DFT results

compound; symmetry; system; method; calculated smallest direct gap [eV]
tetragonal CuFr5O2Se; P4/mmm, no. 123; -; N12-SX; 1.575
cubic AgCaAs; F-43m, no. 216; -; M05-2X; 2.775
tetragonal AlCu2BSe4; I-4, no. 82; uniaxially strained by -3% along [001]; r2SCAN; 1.772
monoclinic GaNaK2I4; P2/m, no. 10; -; LDA; 2.981